compound & system & functional & remark & result \\
\hline
reaction Ir(EtCp)(CO)* → Ir(CO)* + (EtCp)* on Ir(111) & - & r2SCAN+rVV10//rev-vdW-DF2 & this method puts whole depositions too far uphill & reaction energy relative to isolated adsorbed species, without coadsorbate interactions 0.29 eV \\
Mg interstitial in carbon-doped oxide (SiCOH) with CH3:Si = 2:3 & net charge 0, mean of per-cell minimum-energy sites & PBEsol on r2SCAN geometries & not checked against measurements; the glass is a bond-switching model & dissolution energy relative to bulk Mg 1.06 eV; insertion energy relative to an isolated Mg atom -0.65 eV \\
amorphous In-Ga oxide (In:Ga = 1:2) & Ga atom (bonded to 5 O; 3.93 Å from the defect) at interstitial H (charge +1; as a hydroxyl; nearest metals Ga at 2.5 Å, Ga at 2.6 Å, In at 2.7 Å, Ga at 2.7 Å and In at 2.9 Å) & HSE06 on r2SCAN geometries & such values missed their lab check; a learned potential made the glass; includes a lasting rearrangement of the glass & ⁷¹Ga C_Q 19.3 MHz \\
amorphous In-Ga-Zn-O (In:Ga:Zn = 3:1:1) & O atom (neighbours In at 2.11 Å (which has 6 O), In at 2.13 Å (6 O), In at 2.14 Å (6 O), In at 2.40 Å (6 O)), quenched structure 3, no defects, broadening of 1 eV, energy axis shifted so the ZnO peak matches experiment & LAK with a full core hole on r2SCAN geometries & such values missed their lab check; a learned potential made the glass & photon energy at which the O K-edge absorption cross section first reaches 0.25 Mb 531.53 eV; spectral centroid E$_{c}$ of the oxygen K-edge absorption in the range 528 to 548 eV 538.27 eV; O K-edge XAS peak position (1st of 2 peaks) 533.7 eV; O K-edge photoabsorption peak location (no. 2 of 2) 539.2 eV \\
gas-phase ligand exchange Ni(CH2CHCH2)Cp + SiH2Cl2 → NiCpCl + SiH2ClCH2CHCH2 & - & ωB97X-D3(BJ) & - & reacting Ni-C bond length in reactant 1 1.94 Å; MBO of the reacting Ni–C bond in reactant 1 1.96; q$_{Hirshfeld}$(Ni) in the first reactant 0.10 e; Si–Cl bond length (reacting bond, second reactant) 2.04 Å; Mayer bond order of the reacting Si-Cl bond in the second reactant 1.18; Hirshfeld (stockholder) charge of silicon in the second reactant 0.35 e \\
oxygen vacancy (V_O) in amorphous gallium zinc oxide with Ga:Zn = 2:1 & 168-atom supercell, sample 5 & r2SCAN + transition-state theory & a learned potential made the glass; not checked against measurements; a lower path may be missing & log10 of the defect diffusivity in cm²/s, charge +2, 100 °C -20.8; log10 of the defect diffusivity in cm²/s, charge +2, 200 °C -17.0; log10 of the defect diffusivity in cm²/s, charge +2, 300 °C -14.6; log10 of the defect diffusivity in cm²/s, charge +2, 400 °C -12.9 \\
Pca2₁ ZrO$_{2}$ with 6.25% Lu on cation sites, compensated by vacancies on 1.56% of O sites & (001) film, biaxial strain ε = +2%, one quasi-random cation arrangement in a Zr$_{30}$Lu$_{2}$O$_{63}$ cell & DFT-LDA & not checked against measurements & a-axis lattice parameter 5.320 Å; b-axis lattice constant 5.127 Å; c-axis lattice constant 4.986 Å \\
CH$_{2}$CH* + O* → CH$_{2}$C* + OH* step on the (110) surface of Mo & - & optB88-vdW//rev-vdW-DF2 & the same calculation in rev-vdW-DF2 missed its lab check & E$_{a}$ relative to separately adsorbed reactants 1.54 eV \\